| Crystal | Space group | Functional | Result |
|---|---|---|---|
| Pb2LaUS6 | R3 | r2SCAN+rVV10 shifted to the HSE06 gap | calculated onset above band gap 0.07 eV; onset of direct absorption at 10 per μm 2.61 eV; direct absorption at 589 nm 0.00 per μm; efficiency of an ideal solar cell 0.5 μm thick by direct absorption 14.8 % |
| SrAg2SiS4 | I222, No. 23 | r2SCAN | hole mass (along a) 0.33 m_e; hole mass (along b) 0.42 m_e; hole mass (along c) 0.75 m_e |
| Sr2Al7Si | P-4m2, No. 115 | r2SCAN | bulk modulus 58 GPa |
| FeCo2Rh9 | P4/mmm, No. 123 | r2SCAN | resistivity times mean free path along worst axis 8.02 ×10⁻¹⁶ Ω m²; spin polarisation of current 25 % |
| ZnGeAsP | R3m, No. 160 | r2SCAN | volume 21.4 Å³/atom |
| Ni2Zn5 | P4/mbm | r2SCAN | absorption of a small sphere in water (400 to 700 nm) 12 μm²/μm³; absorption of a small sphere in water (700 to 1350 nm) 7.7 μm²/μm³ |
| Ag5SbTe6 | C2/m | r2SCAN+rVV10 | formation energy -0.05 eV/atom |
| LaY2Cu | P4mm, No. 99 | r2SCAN | formation energy -0.04 eV/atom |